Simulation summary

formula	system	functional	remark	result
unsupported 8-cation-layer (001) slab cleaved from ferroelectric o-HfO2 (Pca21)	Ps along c, 1 × (F⁻ adsorbed on the + face, F replacing O on the − face) per cell of area 26 Å²	r2SCAN+rVV10	not checked against measurements	mean cation Bader charge in cation layer 7 (counted from the polarization's positive face) 2.66 e; mean cation Bader charge in cation layer 8 (counted from the polarization's positive face) 2.63 e
unsupported 8-cation-layer (110) slab cleaved from ferroelectric o-Hf0.5Zr0.5O2 (Pca21)	polar axis c, Hf and Zr in alternate planes, with 1 × (3 O replaced by 2 N) on each face per 37 Å² cell	r2SCAN+rVV10	not checked against measurements	mean cation Bader charge in cation layer 7 (counted from the face with the higher vacuum level) 2.58 e; mean cation Bader charge in cation layer 8 (counted from the face with the higher vacuum level) 2.44 e
a free-standing (101) film of 8 cation layers cut from polar orthorhombic (Pca21) ZrO2	polar axis c, at -1.5% biaxial strain, bare, faces named by its polarization as cut	r2SCAN+rVV10	not checked against measurements; the film left that phase as it relaxed, and what it became depends on the search	mean cation Bader charge in cation layer 7 (counted from the polarization's positive face) 2.65 e; mean cation Bader charge in cation layer 8 (counted from the polarization's positive face) 2.60 e